First-principles data

MoI on Mo(110); optB88-vdW//rev-vdW-DF2 (remark: the same calculation in rev-vdW-DF2 missed its lab check; some starts fell apart, so it may be short-lived); formation energy referenced to solid Mo and gas-phase HI and H₂: -1.51 eV
Ru(PF₂)₂(PF₃)₂ on Ru(0001); optB88-vdW//rev-vdW-DF2 (remark: the same calculation in rev-vdW-DF2 missed its lab check); formation energy ΔEf with respect to solid ruthenium and gaseous HF, PH₃ and H₂: -11.03 eV
low-density amorphous InGaZnO₄ (5.24 g/cm³) with one O atom replaced by Cl, at an O site originally bonded to Ga at 1.81 Å, Ga at 1.86 Å, Zn at 2.00 Å, Fermi level at the conduction band minimum, against ½Cl2 and ½O2; HSE06 (relaxed in HSE06) (remark: a learned potential made the glass; not checked against measurements; one site in one model; the ion has left its site, so it's more like an interstitial near a neutral vacancy); formation energy of the defect in the -1 charge state: 2.67 eV
atomic C coadsorbed with 3.0 preadsorbed I atoms per nm² on Rh(111), 1.01 nm² cell; r2SCAN+rVV10//rev-vdW-DF2 (remark: the same calculation in rev-vdW-DF2 missed its lab check on clean surfaces; the slab's lower magnetic state isn't used); ΔE_form (ref. CH₄(g) and H₂(g)): 1.52 eV; shift in adsorption energy vs. the clean surface (positive if weaker): 0.12 eV